crystal & theory & remark & result \\
\hline
Na(110) on LaAlO3(11−20) (rhombohedral perovskite structure) & r²SCAN+rVV10 & - & equilibrium interface separation d$_{eq}$ 1.73 Å \\
P21/c La2SiO5(010) on Pnma BiF3(100) & r²SCAN+rVV10 with HSE06 band edges & - & barrier height for holes going from La$_2$SiO$_5$ to BiF$_3$ 1.11 eV \\
Ge/Si$_{1-x}$Ge$_x$ (x = 0.75), (110) orientation, at the in-plane lattice constant of Ge & HSE06 with spin–orbit coupling & - & barrier height for electrons going from Ge to Si$_{0.25}$Ge$_{0.75}$ -0.031 eV; barrier height for holes going from Ge to Si$_{0.25}$Ge$_{0.75}$ 0.165 eV; theoretical bandgap of Ge 0.716 eV; theoretical bandgap of Si$_{0.25}$Ge$_{0.75}$ 0.850 eV \\
Ti$_5$Si$_3$–ZnTe(001) interface & r²SCAN & - & interface energy E$_{int}$ 0.97 J m⁻² \\
Pd(001)/YAlO$_3$(001) stack & r²SCAN+rVV10 & this method failed a lab check: a work of adhesion's change between two substrates & work of separation 1.54 J m⁻²; adhesion work (no more than twice the surface energy of the metal) 1.54 J m⁻²; wetting angle 106 degrees \\
P$\bar{6}$m2 TaN(10$\bar{1}$0) deposited on Ia$\bar{3}$ Dy$_2$O$_3$(110) & r²SCAN+rVV10 with HSE06 band edges & this method failed a lab check: a barrier's change between two metals on one substrate; 4f levels left out & electron barrier height 2.11 eV; hole barrier height 3.38 eV \\
Ag(111)/WO$_3$($\bar{1}$01) stack & r²SCAN+rVV10 & - & equilibrium interface separation d$_{eq}$ 1.72 Å \\
orthorhombic Ag₂BaSnSe₄(001) with a cubic Lu₂O₃(100) overlayer & r²SCAN+rVV10 & - & work of separation 0.95 J m⁻²; shortest nearest-neighbor distance across the interface 2.26 Å; interface dipole (ID) 0.03 eV \\
Cd(0001) on Li2CO3(001) (zabuyelite structure) & r²SCAN+rVV10 with HSE06 band edges & - & electron barrier height 3.56 eV \\
Fm$\bar{3}$m YSb(100) deposited on R$\bar{3}$m B$_6$P(10$\bar{1}$1) & r²SCAN+rVV10 & - & shortest nearest-neighbor distance across the interface 2.40 Å; interface dipole (ID) -1.04 eV \\
Pm$\bar{3}$m HfIr$_3$(100) deposited on P4mm BaTiO$_3$(100) & r²SCAN+rVV10 with HSE06 band edges & this method failed a lab check: a barrier's change between two metals on one substrate & electron barrier height 0.31 eV; hole barrier height 2.98 eV \\
P6$_3$/mmc Zr(0001) deposited on P6$_3$mc CdSe(0001)A & r²SCAN+rVV10 & - & shortest nearest-neighbor distance across the interface 2.66 Å; interface dipole (ID) 0.41 eV \\
GaW gate electrode on a-HfSiO$_4$ & r²SCAN & a learned potential made the glass & metal work function after separation from the dielectric 4.453 eV; work of separation W$_{sep}$ without relaxation 0.371 J m⁻² \\
Mo$_3$In gate electrode on a-Al$_2$O$_3$ & r²SCAN with HSE06 band edges & a learned potential made the glass; doubtful & hole barrier height 4.299 eV \\
MgTe/CdTe, (110) orientation, at the in-plane lattice constant of CdTe & HSE06 with spin–orbit coupling & - & barrier height for electrons going from MgTe to CdTe -0.955 eV; barrier height for holes going from MgTe to CdTe -0.670 eV; theoretical bandgap of MgTe 2.891 eV; theoretical bandgap of CdTe 1.266 eV \\
GdSi–Ga$_2$AsP(001) interface & r²SCAN with HSE06 band edges & this method failed a lab check: a barrier's change between two contacts on one III–V crystal; this method failed a lab check: a barrier's change between two nitrides or other such compounds on Si or Ge; 4f levels left out & electron barrier height 0.84 eV; hole barrier height 0.97 eV \\